- SrB2HfO6 (R-3c): GGA-PBEsol bulk elastic modulus 110 GPa